crystal & system & method & remark & result \\
\hline
amorphous mixed oxide of indium, gallium and zinc in the atomic proportions 1:1:2 & O atom (neighbours Zn at 1.88 Å (which has 3 O), In at 2.12 Å (5 O), In at 2.19 Å (5 O); 2.44 Å from the defect) at an O vacancy (charge +2; the missing O was bonded to 1 In and 3 Zn; nearest metals In at 2.1 Å, Zn at 2.3 Å, Zn at 2.5 Å, Zn at 2.8 Å and Ga at 3.4 Å) & r²SCAN with a full core hole & such values missed their lab check; a learned potential made the glass & shift of the onset of the O K-edge absorption (relative to the same atom without the defect) -1.04 eV; shift of the centroid of the O K-edge absorption (relative to the same atom without the defect) -0.02 eV \\
amorphous InGaZnO4 with a low mass density of 4.75 g cm⁻³ & O atom (neighbours In at 2.06 Å (which has 4 O), In at 2.16 Å (5 O), Zn at 2.16 Å (4 O), In at 2.34 Å (6 O); 2.42 Å from the defect) at an O vacancy (charge +2; the missing O was bonded to 2 In and 2 Zn; nearest metals Zn at 1.9 Å, Zn at 2.3 Å, In at 2.3 Å, In at 3.0 Å and Zn at 3.3 Å) & r²SCAN with a full core hole & such values missed their lab check; a learned potential made the glass; the structure isn't a minimum in HSE06; includes a lasting rearrangement of the glass & shift of the onset of the O K-edge absorption (relative to the same atom without the defect) -0.37 eV; shift of the centroid of the O K-edge absorption (relative to the same atom without the defect) -0.43 eV \\
gallium zinc oxide (amorphous, 1 Ga per 2 Zn) & O atom (of a hydroxyl; neighbours Zn at 1.93 Å (which has 4 O), Zn at 2.01 Å (4 O); H at 0.970 Å; 0.97 Å from the defect) at interstitial H (charge +1; as a hydroxyl; nearest metals Zn at 2.5 Å, Zn at 2.7 Å, Zn at 2.8 Å, Ga at 2.8 Å and Ga at 3.1 Å) & r²SCAN with a full core hole & such values missed their lab check; a learned potential made the glass; includes a lasting rearrangement of the glass & shift of the onset of the O K-edge absorption (relative to the same atom without the defect) 1.38 eV; shift of the centroid of the O K-edge absorption (relative to the same atom without the defect) 0.86 eV \\
amorphous mixed oxide of indium, gallium and zinc in the atomic proportions 5:1:6 & O atom (neighbours Zn at 1.90 Å (which has 3 O), Zn at 1.95 Å (4 O), Zn at 1.98 Å (4 O), Zn at 2.09 Å (4 O); 2.61 Å from the defect) at an O vacancy (charge +2; the missing O was bonded to 2 In and 2 Zn; nearest metals Zn at 2.1 Å, In at 2.2 Å, In at 2.6 Å, Zn at 2.8 Å and Zn at 3.1 Å) & r²SCAN with a full core hole & such values missed their lab check; a learned potential made the glass & shift of the onset of the O K-edge absorption (relative to the same atom without the defect) -0.09 eV; shift of the centroid of the O K-edge absorption (relative to the same atom without the defect) -0.09 eV \\
indium gallium oxide (amorphous, 2 In per 1 Ga) & O atom (neighbours Ga at 1.92 Å (which has 6 O), Ga at 1.97 Å (5 O), In at 2.06 Å (5 O); 2.52 Å from the defect) at an O vacancy (charge 0; the missing O was bonded to 2 In and 1 Ga; nearest metals Ga at 1.5 Å, In at 1.9 Å, In at 2.4 Å, In at 3.2 Å and Ga at 3.3 Å) & LAK with a full core hole on r²SCAN geometries & such values missed their lab check; a learned potential made the glass & shift of the onset of the O K-edge absorption (relative to the same atom without the defect) -0.25 eV; shift of the centroid of the O K-edge absorption (relative to the same atom without the defect) -0.19 eV \\
amorphous In-Ga-Zn oxide (In:Ga:Zn = 2:1:2) & O atom (neighbours In at 2.09 Å (which has 4 O), In at 2.12 Å (5 O), Zn at 2.17 Å (4 O), In at 2.18 Å (5 O); 2.32 Å from the defect) at an O vacancy (charge +2; the missing O was bonded to 2 In, 1 Ga and 1 Zn; nearest metals Ga at 2.1 Å, Zn at 2.4 Å, In at 2.4 Å, In at 2.7 Å and Ga at 3.0 Å) & r²SCAN with a full core hole & such values missed their lab check; a learned potential made the glass; includes a lasting rearrangement of the glass & shift of the onset of the O K-edge absorption (relative to the same atom without the defect) 0.29 eV; shift of the centroid of the O K-edge absorption (relative to the same atom without the defect) -0.29 eV \\
indium zinc oxide (amorphous, 1 In per 1 Zn) & O atom (neighbours Zn at 1.93 Å (which has 4 O), Zn at 1.95 Å (4 O), Zn at 2.17 Å (4 O), In at 2.20 Å (5 O); 2.61 Å from the defect) at an O vacancy (charge +2; the missing O was bonded to 1 In and 3 Zn; nearest metals In at 1.9 Å, Zn at 2.2 Å, Zn at 2.6 Å, Zn at 3.0 Å and Zn at 3.3 Å) & r²SCAN with a full core hole & such values missed their lab check; a learned potential made the glass; includes a lasting rearrangement of the glass & shift of the onset of the O K-edge absorption (relative to the same atom without the defect) 0.41 eV; shift of the centroid of the O K-edge absorption (relative to the same atom without the defect) 0.11 eV \\
amorphous mixed oxide of indium, gallium and zinc in the atomic proportions 1:3:6 & O atom (neighbours Zn at 1.95 Å (which has 4 O), Zn at 1.97 Å (4 O), In at 2.14 Å (5 O), In at 2.28 Å (4 O); 3.15 Å from the defect) at an O vacancy (charge 0; the missing O was bonded to 3 In and 1 Zn; nearest metals In at 2.0 Å, Zn at 2.4 Å, In at 2.5 Å, In at 2.5 Å and In at 3.0 Å) & LAK with a full core hole on r²SCAN geometries & such values missed their lab check; a learned potential made the glass; it may ionize in a larger cell & shift of the onset of the O K-edge absorption (relative to the same atom without the defect) -0.88 eV; shift of the centroid of the O K-edge absorption (relative to the same atom without the defect) 0.02 eV \\
amorphous mixed oxide of indium, gallium and zinc in the atomic proportions 10:1:1 & O atom (of a hydroxyl; neighbours Zn at 2.00 Å (which has 5 O), In at 2.24 Å (6 O), In at 2.32 Å (6 O); H at 0.990 Å; 0.99 Å from the defect) at interstitial H (charge +1; as a hydroxyl; nearest metals Zn at 2.5 Å, In at 2.8 Å, In at 2.9 Å, In at 3.0 Å and In at 3.0 Å) & r²SCAN with half a core hole & such values missed their lab check; a learned potential made the glass; the structure isn't a minimum in HSE06; includes a lasting rearrangement of the glass & shift of the onset of the O K-edge absorption (relative to the same atom without the defect) 2.27 eV; shift of the centroid of the O K-edge absorption (relative to the same atom without the defect) 1.64 eV \\
gallium zinc oxide (amorphous, 1 Ga per 1 Zn) & O atom (of a hydroxyl; neighbours Zn at 2.05 Å (which has 4 O), Ga at 2.08 Å (5 O), Zn at 2.15 Å (4 O); H at 0.978 Å; 0.98 Å from the defect) at interstitial H (charge +1; as a hydroxyl; nearest metals Zn at 2.4 Å, Ga at 2.4 Å, Zn at 2.4 Å, Ga at 2.6 Å and Zn at 3.0 Å) & LAK with a full core hole on r²SCAN geometries & such values missed their lab check; a learned potential made the glass & shift of the onset of the O K-edge absorption (relative to the same atom without the defect) 1.74 eV; shift of the centroid of the O K-edge absorption (relative to the same atom without the defect) 0.52 eV \\
amorphous mixed oxide of indium, gallium and zinc in the atomic proportions 2:3:1 & O atom (neighbours Ga at 1.94 Å (which has 5 O), Ga at 1.95 Å (5 O), Ga at 2.15 Å (5 O), In at 2.18 Å (5 O); 2.49 Å from the defect) at an O vacancy (charge 0; the missing O was bonded to 1 In and 2 Ga; nearest metals Ga at 1.5 Å, Ga at 1.5 Å, In at 2.3 Å, Ga at 2.7 Å and Ga at 3.5 Å) & r²SCAN with half a core hole & such values missed their lab check; a learned potential made the glass & shift of the onset of the O K-edge absorption (relative to the same atom without the defect) -0.68 eV; shift of the centroid of the O K-edge absorption (relative to the same atom without the defect) 0.17 eV \\
amorphous mixed oxide of indium, gallium and zinc in the atomic proportions 1:2:1 & O atom (neighbours Ga at 1.87 Å (which has 4 O), Zn at 2.08 Å (4 O), In at 2.18 Å (6 O), In at 2.40 Å (6 O); 2.6 Å from the defect) at an O vacancy (charge +2; the missing O was bonded to 1 In and 2 Ga; nearest metals In at 2.4 Å, Ga at 2.4 Å, Zn at 2.7 Å, Zn at 2.8 Å and Zn at 3.0 Å) & LAK with a full core hole on r²SCAN geometries & such values missed their lab check; a learned potential made the glass & shift of the onset of the O K-edge absorption (relative to the same atom without the defect) -0.26 eV; shift of the centroid of the O K-edge absorption (relative to the same atom without the defect) -0.32 eV \\
indium zinc oxide (amorphous, 2 In per 1 Zn) & O atom (of those within 4 Å) whose 1s level changes most at an O vacancy (charge +2) & r²SCAN with half a core hole & such values missed their lab check; a learned potential made the glass; some sites aren't minima in HSE06; some sites include a lasting rearrangement of the glass & shift of the onset of the O K-edge absorption (relative to the same atom without the defect, mean over the 4 sites where it's bonded to 3 In) -0.27 eV; shift of the onset of the O K-edge absorption (relative to the same atom without the defect, mean over the 9 sites where it's bonded to 3 In and 1 Zn) -0.23 eV; shift of the onset of the O K-edge absorption (relative to the same atom without the defect, mean over the 12 sites where it's bonded to 4 In) -0.34 eV; shift of the centroid of the O K-edge absorption (relative to the same atom without the defect, mean over 35 sites) -0.19 eV; shift of the centroid of the O K-edge absorption (relative to the same atom without the defect, lowest of 35 sites) -0.88 eV; shift of the centroid of the O K-edge absorption (relative to the same atom without the defect, highest of 35 sites) 0.39 eV \\
amorphous mixed oxide of indium, gallium and zinc in the atomic proportions 1:1:4 & O atom (of a hydroxyl; neighbours Zn at 2.03 Å (which has 4 O), Zn at 2.12 Å (5 O), In at 2.14 Å (5 O); H at 0.995 Å; 1.0 Å from the defect) at interstitial H (charge +1; as a hydroxyl; nearest metals Zn at 2.4 Å, Zn at 2.4 Å, Zn at 2.4 Å, Zn at 2.6 Å and In at 2.7 Å) & r²SCAN with a full core hole & such values missed their lab check; a learned potential made the glass; includes a lasting rearrangement of the glass & shift of the onset of the O K-edge absorption (relative to the same atom without the defect) 1.52 eV; shift of the centroid of the O K-edge absorption (relative to the same atom without the defect) 1.10 eV \\
amorphous In-Ga oxide (In:Ga = 3:1) & O atom (of a hydroxyl; neighbours In at 2.19 Å (which has 6 O), In at 2.24 Å (6 O), In at 2.48 Å (6 O); H at 0.979 Å; 0.98 Å from the defect) at interstitial H (charge +1; as a hydroxyl; nearest metals In at 2.5 Å, In at 2.7 Å, In at 2.9 Å, In at 3.0 Å and In at 3.1 Å) & r²SCAN with half a core hole & such values missed their lab check; a learned potential made the glass & shift of the onset of the O K-edge absorption (relative to the same atom without the defect) 2.26 eV; shift of the centroid of the O K-edge absorption (relative to the same atom without the defect) 1.29 eV \\
amorphous mixed oxide of indium, gallium and zinc in the atomic proportions 3:2:1 & O atom (neighbours Ga at 1.93 Å (which has 4 O), In at 2.04 Å (4 O), In at 2.20 Å (5 O), In at 2.50 Å (5 O); 2.03 Å from the defect) at an O vacancy (charge +2; the missing O was bonded to 1 In, 1 Ga and 1 Zn; nearest metals Ga at 2.1 Å, Zn at 2.1 Å, In at 2.2 Å, Ga at 3.1 Å and Ga at 3.3 Å) & r²SCAN with half a core hole & such values missed their lab check; a learned potential made the glass & shift of the onset of the O K-edge absorption (relative to the same atom without the defect) 0.53 eV; shift of the centroid of the O K-edge absorption (relative to the same atom without the defect) 0.28 eV \\
indium gallium oxide (amorphous, 1 In per 1 Ga) & O atom (neighbours Ga at 1.96 Å (which has 4 O), Ga at 2.00 Å (4 O), In at 2.15 Å (5 O), In at 2.23 Å (6 O); 2.98 Å from the defect) at an O vacancy (charge +2; the missing O was bonded to 1 In and 2 Ga; nearest metals In at 2.2 Å, Ga at 2.4 Å, Ga at 2.8 Å, In at 2.9 Å and In at 3.4 Å) & LAK with a full core hole on r²SCAN geometries & such values missed their lab check; a learned potential made the glass; includes a lasting rearrangement of the glass & shift of the onset of the O K-edge absorption (relative to the same atom without the defect) 0.39 eV; shift of the centroid of the O K-edge absorption (relative to the same atom without the defect) 0.13 eV \\
amorphous In-Ga-Zn oxide (In:Ga:Zn = 4:2:3) & O atom (of a hydroxyl; neighbours Ga at 1.89 Å (which has 5 O), Zn at 1.93 Å (4 O); H at 0.995 Å; 0.99 Å from the defect) at interstitial H (charge +1; as a hydroxyl; nearest metals Ga at 2.3 Å, Zn at 2.4 Å, Ga at 2.8 Å, In at 3.1 Å and Zn at 3.2 Å) & r²SCAN with half a core hole & such values missed their lab check; a learned potential made the glass & shift of the onset of the O K-edge absorption (relative to the same atom without the defect) 1.49 eV; shift of the centroid of the O K-edge absorption (relative to the same atom without the defect) 1.06 eV \\
amorphous mixed oxide of indium, gallium and zinc in the atomic proportions 5:1:3 & O atom (neighbours Ga at 1.82 Å (which has 4 O), Zn at 1.99 Å (4 O), In at 2.10 Å (5 O); 2.57 Å from the defect) at an O vacancy (charge +2; the missing O was bonded to 2 In and 1 Ga; nearest metals In at 1.4 Å, In at 2.5 Å, Zn at 2.9 Å, Ga at 3.0 Å and Zn at 3.3 Å) & LAK with a full core hole on r²SCAN geometries & such values missed their lab check; a learned potential made the glass; includes a lasting rearrangement of the glass & shift of the onset of the O K-edge absorption (relative to the same atom without the defect) -0.31 eV; shift of the centroid of the O K-edge absorption (relative to the same atom without the defect) 0.12 eV \\
indium gallium oxide (amorphous, 1 In per 5 Ga) & O atom (of a hydroxyl; neighbours Ga at 1.89 Å (which has 4 O), Ga at 2.03 Å (6 O); H at 0.974 Å; 0.97 Å from the defect) at interstitial H (charge +1; as a hydroxyl; nearest metals Ga at 2.3 Å, Ga at 2.5 Å, Ga at 2.5 Å, Ga at 2.7 Å and Ga at 3.2 Å) & LAK with a full core hole on r²SCAN geometries & such values missed their lab check; a learned potential made the glass & shift of the onset of the O K-edge absorption (relative to the same atom without the defect) 1.88 eV; shift of the centroid of the O K-edge absorption (relative to the same atom without the defect) 0.80 eV \\
gallium zinc oxide (amorphous, 1 Ga per 5 Zn) & O atom (of a hydroxyl; neighbours Zn at 1.95 Å (which has 4 O), Zn at 2.00 Å (4 O); H at 0.983 Å; 0.98 Å from the defect) at interstitial H (charge +1; as a hydroxyl; nearest metals Zn at 2.4 Å, Zn at 2.6 Å, Zn at 3.1 Å, Ga at 3.1 Å and Zn at 3.1 Å) & LAK with a full core hole on r²SCAN geometries & such values missed their lab check; a learned potential made the glass & shift of the onset of the O K-edge absorption (relative to the same atom without the defect) 1.75 eV; shift of the centroid of the O K-edge absorption (relative to the same atom without the defect) 0.78 eV \\
gallium zinc oxide (amorphous, 2 Ga per 1 Zn) & O atom (neighbours Ga at 1.86 Å (which has 4 O), Ga at 1.88 Å (4 O), Zn at 1.95 Å (4 O); 2.94 Å from the defect) at an O vacancy (charge +2; the missing O was bonded to 2 Ga and 1 Zn; nearest metals Ga at 2.3 Å, Ga at 2.5 Å, Ga at 2.6 Å, Zn at 3.1 Å and Ga at 3.4 Å) & r²SCAN with half a core hole & such values missed their lab check; a learned potential made the glass & shift of the onset of the O K-edge absorption (relative to the same atom without the defect) -0.01 eV; shift of the centroid of the O K-edge absorption (relative to the same atom without the defect) 0.22 eV \\
amorphous In-Ga-Zn oxide (In:Ga:Zn = 2:1:3) & O atom (neighbours Zn at 1.91 Å (which has 4 O), In at 2.06 Å (5 O), In at 2.14 Å (4 O); 3.15 Å from the defect) at an O vacancy (charge 0; the missing O was bonded to 1 In and 3 Zn; nearest metals In at 1.4 Å, Zn at 1.9 Å, Zn at 2.0 Å, Zn at 2.2 Å and Zn at 3.2 Å) & LAK with a full core hole on r²SCAN geometries & such values missed their lab check; a learned potential made the glass & shift of the onset of the O K-edge absorption (relative to the same atom without the defect) -0.68 eV; shift of the centroid of the O K-edge absorption (relative to the same atom without the defect) 0.00 eV \\
indium zinc oxide (amorphous, 1 In per 5 Zn) & O atom (neighbours Zn at 1.94 Å (which has 3 O), Zn at 1.98 Å (4 O), Zn at 2.05 Å (4 O), Zn at 2.25 Å (3 O); 2.91 Å from the defect) at an O vacancy (charge 0; the missing O was bonded to 1 In and 3 Zn; nearest metals Zn at 1.5 Å, Zn at 2.0 Å, Zn at 2.4 Å, In at 2.5 Å and Zn at 3.1 Å) & LAK with a full core hole on r²SCAN geometries & such values missed their lab check; a learned potential made the glass & shift of the onset of the O K-edge absorption (relative to the same atom without the defect) -0.76 eV; shift of the centroid of the O K-edge absorption (relative to the same atom without the defect) -0.30 eV \\